First-principles data

Q: What does RPBE give for a cluster of 3 copper atoms on the molybdenum (110) surface with half a monolayer of oxygen ordered (2×1) in threefold hollow sites (lowest-energy geometry found, no chemical reaction with the support) (remark: the same calculation in r2SCAN+rVV10 missed its lab check)?
A: The energy per atom to break the cluster up completely into isolated adatoms on the surface is 0.22 eV, the energy per atom above the bulk-metal reference is 0.67 eV and the binding energy per atom relative to free atoms (positive = bound) is 2.37 eV.

Task: estimate the PBE0-D3(BJ)/SMD//B3LYP-D4 result for the aqueous cleavage of the Y-O bond of YCl2(H2O)-OY(OH)2(H2O) (a cluster model of Y2O3) by water (3 further explicit waters, in pure water, hydrolysis) (remark: this method missed its lab check; the change with temperature is unreliable; the metal has fewer neighbors than in many solids, so may react far more easily than its film; the metal may hold too few waters; ωB97M-V's barriers on metals are below measured ones; forms with a further bridge, which can be much lower, were left out).
Answer: log10 of the Eyring rate constant per bond (s⁻¹) in pure water at 80 °C 7.4 and log10 of the Eyring rate constant per bond (s⁻¹) in pure water at 160 °C 8.6

Task: estimate the rev-vdW-DF2 result for SiBr2I2 on tetragonal MoSi2(112) with Si termination (remark: an adsorbate has partly split).
Answer: shortest adsorbate-to-substrate Br–Si bond distance 2.52 Å, shortest adsorbate-to-substrate I–Si bond distance 2.58 Å, d_max(Br-Si) within the adsorbate 2.53 Å and d_max(Si-I) within the adsorbate 3.09 Å

Q: What does r2SCAN ΔSCF on r2SCAN+rVV10 geometries give for a surface O atom (bonded to Si, and to Hf of the adsorbate; 0.6 Å below the adsorbate-free surface's top heavy atom) beside the adsorbed product of the step O-H* + O-Hf(OMe)3* → (O)2Hf(OMe)2* + MeOH (earlier: Hf(OMe)4 monomer binds at O-H and loses OMe as MeOH) on a-SiO2 (4.1 OH/nm²) (coverage 0.69 × 10¹⁴ cm⁻²) (remark: its lab check passed, but had no case like this; one small patch, and a learned potential made the glass; the surface is metastable, as it has a lower form; the product may have lower forms)?
A: The O 1s BE (vs. E_vac of the adsorbate-free surface, one-point calibration to experiment) is 536.75 eV, the ΔBE(O 1s) vs. the substrate peak is -1.45 eV, the O 1s BE shift from the substrate line (initial-state part only) is -1.12 eV and the O 1s final-state shift vs. the substrate line is -0.33 eV.

Q: What does r2SCAN give for TaN (space group P-6m2) (isostructural with WC, [1-100] shear on (0001), isotropic pressure held at 8 GPa, remaining stresses relaxed, stress and strain in excess of their hydrostatic values)?
A: The strain normal to the shear plane at 17.5% shear strain is 1.3 %, the strain normal to the shear plane at 19.2% shear strain is 1.4 % and the strain normal to the shear plane at 21% shear strain is 1.6 %.

Q: What does BEEF-vdW on rescaled rev-vdW-DF2 geometries give for Sb substituting for one Nb atom at a depth of 0.7 Å in Si-terminated NbSi2(10-12) (Sb moves off-site on relaxation) (remark: the same calculation in rev-vdW-DF2 missed its lab check on pure metals; reference state: metastable, as a structure with a displaced host atom lies lower)?
A: The energy of segregation from the corresponding site 4.1 Å deep to this site (negative if favorable) is -3.76 eV.

Task: estimate the harmonic transition-state theory on optB88-vdW//rev-vdW-DF2 result for splitting of SiH3SiH* into SiH3* + SiH* on the mixed nickel/silicon-terminated NiSi(111) surface (remark: the same calculation in rev-vdW-DF2 missed its lab check on barriers; the surface itself rearranges).
Answer: log10 of the rate constant of the forward reaction in s⁻¹ at 200 °C 8.6, log10 of the rate constant of the forward reaction in s⁻¹ at 300 °C 9.3, log10 of the rate constant of the forward reaction in s⁻¹ at 400 °C 9.7 and log₁₀(k_−1/s⁻¹), reverse step, per site with θ = 1 for each reacting adsorbate, T = 300 °C 1.2

Q: What does r2SCAN+SOC give for LiRhGa2 (space group Fm-3m) (remark: not checked against measurements)?
A: The Sharvin conductance per unit area through the (001) plane is 0.921 ×10¹⁵ S/m², the Sharvin conductance per unit area through the (110) plane is 0.884 ×10¹⁵ S/m², the Sharvin conductance per unit area through the (111) plane is 0.918 ×10¹⁵ S/m² and the ⟨G/A⟩ in the ballistic limit, averaged over all plane normals is 0.907 ×10¹⁵ S/m².

Q: What does PBE0-D3(BJ)//ωB97X-D3(BJ) give for the NH2⁺ + PH + 2e⁻ fragmentation channel of gas-phase PH(NH2) under electron impact (remark: not checked against measurements; a structure keeps a stray imaginary mode)?
A: The thermodynamic threshold energy at 0 K is 14.38 eV.

Q: What does PBEsol on r2SCAN+rVV10 geometries give for an unsupported (100) nanosheet comprising 8 cationic layers of t-Hf0.5Zr0.5O2 (P42/nmc) (top and bottom each with 1 replacement(s) of one O by 2 F per 37 Å² cell, alternating atomic layers of Hf and Zr, (hkl) in the 3.6 × 3.6 × 5.2 Å setting) (remark: not checked against measurements)?
A: The total energy of the corresponding bulk phase relative to the bulk m-phase (P21/c) is 106.7 meV per cation.

Task: estimate the harmonic transition-state theory on RPBE//rev-vdW-DF2 result for the dissociation of adsorbed Si2H6 into adsorbed SiH3SiH2 and H on Si-precovered Ir(111) (7.8 Si atoms per nm²) (periodic surface cell of 1.03 square nanometres) (remark: the reactant is unbound in this method, so this means little).
Answer: log10 of the rate constant of the forward reaction in s⁻¹ at 200 °C 8.7, log10 of the rate constant of the forward reaction in s⁻¹ at 300 °C 9.2 and log10 of the rate constant of the forward reaction in s⁻¹ at 400 °C 9.6

Task: estimate the PBEsol on r2SCAN+rVV10 geometries result for the short-circuited W(110)/Pca2_1-Hf0.5Zr0.5O2(001)/W(110) heterostructure (abrupt-interface single-domain slab with 8 cation planes, ordered cation arrangement, film lattice imposed in plane on bcc W, zero of polarization at cubic fluorite, 1/6 O inserted at the top interface per topmost cation, P toward the top electrode) (remark: not checked against measurements).
Answer: Δ(E_CBM − E_F) at the top interface relative to the stoichiometric termination -0.01 eV

Q: What does ωB97M-V//ωB97X-D3(BJ) give for the reaction CF3OCHF2⁺(g) → CF3O(g) + CHF2⁺(g) (parent molecule: difluoromethyl trifluoromethyl ether) (remark: not checked against measurements; the ion is at best metastable)?
A: The E_diss at 0 K is 0.53 eV.

Q: What does PBEsol ΔSCF on r2SCAN+rVV10 geometries give for an N atom (bonded to 2 C and Hf) of intact adsorbed HfCp(NMe2)3 on bare m-ZrO2(-111) surface (coverage 0.75 × 10¹⁴ cm⁻²) (remark: its lab check passed, but had no case like this)?
A: The N 1s BE (vs. E_vac of the adsorbate-free surface, one-point calibration to experiment) is 402.72 eV.

Task: estimate the HISS + one-dimensional multiphonon theory with HSE06 coupling result for gallium on the arsenic site in CuAu-type In0.5Ga0.5As (spin state with total moment 0 μB for defect charge 0 and 1 μB for defect charge -1) (remark: other routes probably dominate; depends on where the coupling is taken; such values missed their lab check badly, and real capture can be far faster).
Answer: σ_n (direct multiphonon, 300 K, q = 0) 1.1e-23 cm²

Q: What does r2SCAN give for an O atom (of a hydroxyl; neighbours Zn at 1.94 Å (which has 4 O), Zn at 1.98 Å (4 O), Zn at 2.16 Å (4 O); H at 0.998 Å; 1.0 Å from the defect) at interstitial H (charge +1; as a hydroxyl; nearest metals Zn at 2.2 Å, Zn at 2.4 Å, Ga at 2.4 Å, Zn at 2.5 Å and Zn at 2.5 Å) in amorphous In-Ga-Zn oxide (In:Ga:Zn = 1:3:2) (remark: not checked against measurements; a learned potential made the glass; without the cell's charged background, about 0.2 eV higher per unit of positive charge; with the core hole its sign may differ)?
A: The initial-state O 1s core-level binding energy shift relative to the O average in the defect-free film is 0.69 eV and the initial-state contribution to the O 1s binding energy shift, referenced to the same atom with no defect present is 1.12 eV.

Task: estimate the rev-vdW-DF2 result for Ge-doped W(110) (one substitutional dopant, site 4.4 Å below the surface).
Answer: z(Ge) − z(top atoms of clean surface) -4.47 Å, off-center displacement of Ge 0.05 Å, shortest Ge–W distance 2.73 Å, q_Bader(Ge) -0.32 e and max. host atom displacement 0.03 Å

Task: estimate the optB88-vdW//rev-vdW-DF2 result for Si2H6 adsorbed on Si-terminated TiSi2(111) (Strukturbericht C54) (remark: the same calculation in rev-vdW-DF2 missed its lab check; some starts fell apart, so it may be short-lived).
Answer: E_ads (negative if bound) -0.52 eV and formation energy with SiH4(g) and H2(g) as reference states -0.39 eV

Task: estimate the PBEsol result for layered hexagonal (held flat) AlN with compensating vacancies on 4.17% of the cation sites and compensating vacancies on 4.17% of the N sites (stress-free, Al46N46 cell) (remark: the same calculation in HSE06 missed its lab check).
Answer: calculated electronic band gap (counting any defect levels) 1.63 eV

Q: What does transition-state theory on HSE06-D3(BJ)//r2SCAN+rVV10 give for the reaction N-H* + MoCl5 → N-MoCl4* + HCl at a full inhibitor layer of pinacolborane (bound by HBpin + H* → BC6H12O2* + H2; 1.7 per nm²), less one molecule per cell, on amorphous Si3N4 with 4.3 NH2 and 4.3 NH per nm² (1.16 nm² cell, gas at 10 Pa) (remark: not checked against measurements; its edge-sharing tetrahedra may be unusually reactive; one patch of a glass that a learned potential made; the slab has a lower form; with estimated vibrations)?
A: The log10 of the net rate per site in s⁻¹ at 250 °C, for this reaction in the absence of competing ones is 4.1, the log10 of the net rate per site in s⁻¹ at 400 °C, for this reaction in the absence of competing ones is 4.1 and the log10 of the net rate per site in s⁻¹ at 550 °C, for this reaction in the absence of competing ones is 4.0.

Task: estimate the rev-vdW-DF2 result for the reaction TiBr* → Ti* + Br* on Si-terminated TiSi(210) (axes b < c < a).
Answer: transition-state Ti–Br bond length for the bond being broken 5.14 Å, modulus of the imaginary harmonic frequency of the transition structure on a rigid slab 22 cm^-1, net adsorbate charge at the transition state from Bader analysis 0.11 e and ZPVE correction to the forward barrier height -0.01 eV

Task: estimate the LAK on r2SCAN geometries result for an O atom (bonded to 1 In, 1 Ga and 2 Zn; 3.73 Å from the defect) at an O vacancy (charge 0; the missing O was bonded to 1 In, 1 Ga and 2 Zn; nearest metals Ga at 1.6 Å, Zn at 1.9 Å, Zn at 2.5 Å, In at 2.5 Å and Ga at 3.5 Å) in amorphous InGaZnO4 cooled from the melt at 3 K/ps (remark: such values missed their lab check; a learned potential made the glass).
Answer: ¹⁷O NMR quadrupolar coupling parameter C_Q 2.22 MHz

Task: estimate the ωB97M-V without VV10//ωB97X-D3(BJ) result for gaseous GeHI2 (name: diiodogermyl radical) (remark: not checked against measurements).
Answer: isotropic static electronic polarizability 16.1 Å³

Q: What does r2SCAN + Boltzmann transport with a constant mean free path give for SnNb3S6 (space group P63/mcm) (r2SCAN structure) (remark: this method missed its lab check; so anisotropic that a polycrystal's value can lie far from the mean; numerically unsure, as it hardly conducts in one direction)?
A: The normal Hall coefficient at 295 K (low field along a, negative for n-type conduction) is 14.2 ×10⁻¹⁰ m³/C, the 295 K low-field ordinary Hall coefficient (B along c, electrons negative, holes positive) is 15.7 ×10⁻¹⁰ m³/C and the orientationally averaged weak-field ordinary Hall coefficient at 295 K is 14.7 ×10⁻¹⁰ m³/C.